With LDA on r2SCAN+rVV10 geometries, we obtain for a shorted capacitor of polar (Pca21) Hf0.5Zr0.5O2 (001) between W(110) electrodes (8 cation planes thick, ordered alloy, bcc W strained to fit the film, abrupt single-domain model, polarization counted from cubic fluorite, with La in place of all the outermost cations and 1/2 O removed for each outermost cation at its top interface, at the bottom electrode) (remark: the same calculation in r2SCAN+rVV10 missed its lab check; includes any change in the interface's bonding) a switching-induced shift of the electron injection barrier (P away from minus toward the electrode) of -0.38 eV.